r2SCAN meta-GGA gives the 13 O atoms (those within 4 Å of the defect) at an O vacancy holding one H (charge +1; as H on metal; the missing O was bonded to 4 In; nearest metals In at 2.2 Å, In at 2.3 Å, In at 2.5 Å, In at 2.5 Å and Ga at 3.5 Å) in low-density amorphous InGaZnO4 (5.53 g/cm³) (remark: not checked against measurements; a learned potential made the glass; without the cell's charged background, about 0.2 eV higher per unit of positive charge) a mean initial-state ΔE_B(O 1s) relative to the same atoms with no defect of 0.19 eV.